DFT results

r2SCAN meta-GGA predicts that a substitutional manganese impurity at the aluminum site in GaAl7N8 (space group Cm, monoclinic) (chemically ordered alloy, 4b site, 4 N neighbors, mean bond length 1.89 Å) has a nearest-neighbour Mn–N distance, charge state -1 of 2.06 Å and a Mn off-site displacement, q = -1 of 0.02 Å.